NbWIr6 [P-6m2]; r2SCAN; N(E) within ~0.2 eV of E_F 0.435 states/eV per atom
Co2CrGaO6 [R3], +0.8% biaxial strain parallel to (0001); HSE06; theoretical VBM–CBM gap 2.83 eV
trüstedtite (trinickel tetraselenide), (001) plane strained biaxially by +1.5%, remaining dimensions unchanged; PET-OMat-S (machine-learned potential); E(ε) − E(0) 5.091 meV per atom; mean in-plane normal stress in the tension-positive convention 2.973 GPa
Co2PtTiSi2 [P-4m2], in the Co2PtNiSi2 lattice; r2SCAN; mean nearest-neighbor separation 2.305 angstrom; Ti-site bond length averaged over the 4 nearest neighbours 2.368 angstrom
CsNa2TaSe3O [Cm], at 2 GPa; evGW0@r2SCAN; theoretical lowest direct bandgap 4.823 eV
MnAl2SnO6 [R3]; PBEsol; G_VRH 97.14 GPa; E_VRH 248.8 GPa; single-crystal elastic constant C11 367.8 GPa; single-crystal elastic constant C12 158.2 GPa; single-crystal elastic constant C13 100.1 GPa; single-crystal elastic constant C33 281.3 GPa
CsNaBi2Ti4O12 [Amm2], -0.5% biaxial strain in the (001) plane; r2SCAN; E(ε) − E(0) 0.403 meV per atom; mean in-plane normal stress in the tension-positive convention -0.891 GPa
Ta6Pt7 [R-3m]; EAM (force field) (remark: without LO-TO splitting); maximum zone-center phonon frequency (no LO-TO splitting) 197 cm⁻¹
NaBBr4 [Cmcm]; PBEsol; mean atomic volume 30.3 Å3/atom
SrTlAlSe4 [P4/nbm]; SG4 (remark: doubtful: the gap is so narrow that the bands may be inverted); electron effective mass 0.14 mₑ
LiAg2TaSe4 [I-4], ε = -4.5% along [100], all other strain components zero; SCAN0; theoretical VBM–CBM gap 2.88 eV
SrCd3Al2 [P6/mmm]; MS-PBEl; ΔH_f -0.14 eV/atom
Ge5S3Se2 [Immm]; PBEsol; mean atomic volume 20.0 Å3/atom
Ag2CdSiS2Se2 [C2], +1.6% uniaxial strain along [010]; B3LYP; theoretical lowest direct bandgap 2.115 eV
Zr4VMo5Ir2 [Amm2]; r2SCAN; N(E) within ~0.4 eV of E_F 0.760 states/eV per atom
Zr2ZnN [Cmcm]; PBEsol; N(E) within ~0.2 eV of E_F 0.494 states/eV per atom; G_VRH 86.53 GPa; E_VRH 218.3 GPa; Hill-averaged Poisson ratio 0.262; longitudinal sound velocity v_l (polycrystalline) 6.124 km/s; S-wave velocity of the polycrystalline material 3.480 km/s